Formula  Space group  Functional  Result
tetragonal Ta7Se2S  P4/nmm, No. 129  r²SCAN+rVV10  crystal density 13.32 g/cm3; energy above the convex hull of competing phases 19 meV per atom; DOS at E_F 0.58 per eV per atom
orthorhombic ordered CdSe0.25S0.75  Pmn21, No. 31  r²SCAN+rVV10  crystal density 5.02 g/cm3; energy above the convex hull of competing phases 2 meV per atom; cohesive energy 2.93 eV/atom